BaAuScSe2S (space group Cmcm, orthorhombic) by r2SCAN → E_f -1.63 eV per atom
C8H5NO5 (space group P21/c, monoclinic) by r²SCAN+rVV10 → E_f -0.26 eV per atom
KVO(PO4) (space group P212121, orthorhombic) by r²SCAN+U → E_f -2.56 eV per atom
K4SrPu3O12 (space group Im-3m) by r2SCAN → E_f -2.64 eV per atom
Ba5InGa2 (space group I4/mcm) by r2SCAN → E_f -0.41 eV per atom
FeRh5 (space group Cmmm, orthorhombic) by r2SCAN → E_f -0.06 eV per atom
MgMnSnCl6 (space group P-31c) by r²SCAN+U+rVV10 → E_f -1.62 eV per atom
Y5RuZn4 (space group P4/mmm) by r2SCAN → E_f -0.39 eV per atom